First-principles data

DD-r2SCAN predicts that a native silicon interstitial in β-carborundum (spin magnetic moments of 0 and 1 μB in charge states +4 and +3, respectively) (remark: such values missed their lab check) has a ΔE$_{rel}$ at q = +4, initial geometry q = +3 of 0.16 eV, a dimensionless Huang–Rhys coupling constant S for the defect relaxing in charge state +4 from its charge +3 geometry of 1.9, an effective phonon energy ħΩ in charge state +4, along the +4/+3 configuration coordinate of 71 meV, a ΔE$_{rel}$ at q = +3, initial geometry q = +4 of 0.14 eV, a dimensionless Huang–Rhys coupling constant S for the defect relaxing in charge state +3 from its charge +4 geometry of 1.7 and an effective phonon energy ħΩ in charge state +3, along the +4/+3 configuration coordinate of 60 meV.
DD-r2SCAN gives hafnium-site strontium in polar orthorhombic hafnium(IV) oxide in Pca2$_1$, #29 (spin magnetic moments of 1 and 0 μB in charge states +1 and 0, respectively) (remark: the same atoms are lower as another defect; from an extrapolated curve; such values missed their lab check) a ΔE$_{rel}$ at q = +1, initial geometry q = 0 of 1.26 eV and a dimensionless Huang–Rhys coupling constant S for the defect relaxing in charge state +1 from its charge 0 geometry of 38.
DFT (r2SCAN) gives a defect pair of arsenic-site silicon and a vacancy on the arsenic sublattice in GaAs (gallium monoarsenide) (spin magnetic moments of 1 and 0 μB in charge states +1 and 0, respectively) (remark: one charge is never the lowest (negative U); one charge would lose its carrier to a band; from an extrapolated curve; such values missed their lab check) a ΔE$_{rel}$ at q = +1, initial geometry q = 0 of 0.60 eV.
DFT (r2SCAN) gives a defect pair of silicon-site phosphorus and a vacancy on the silicon sublattice in alpha-quartz silicon(IV) oxide (spin magnetic moments of 0 and 1 μB in charge states -1 and -2, respectively) (remark: a lower electronic state was found; one charge is never the lowest (negative U); such values missed their lab check) a ΔE$_{rel}$ at q = -1, initial geometry q = -2 of 2.71 eV.